Simulation summary

With DFT (r2SCAN), we obtain for Ba2SrWO6 (C2/m) a r2SCAN work of adhesion to Pt(111) of 0.36 J m⁻², a specific interfacial energy in contact with platinum (111) using the r2SCAN functional of 2.35 J m⁻² and a ratio of work of adhesion to work of cohesion for the interface with Pt(111) (DFT-r2SCAN) of 0.11.